ωB97X-D3(BJ) run on gaseous V(SH)2, name: bis(sulfanyl)vanadium finished: centre-to-ligand V–S distance = 2.311 Å, S-V-S bond angle = 176 degrees